[PET-OMAD-S+D3(BJ) (machine-learned potential)] Na2Bi2O2SSe (P4mm), -0.75% uniaxial strain along [001]: V/N = 18.0 Å³ per atom
[HSE06] Ga3Sn (Pm-3m): V/N = 21.3 Å³ per atom
[HSE06] YAuP₂ (I4̄m2): V/N = 19.8 Å³ per atom
[PBEsol] MnPt₅Fe₂ (I4/mmm) (remark: not the ground state; without LO-TO splitting): ω_max(Γ) = 244 cm⁻¹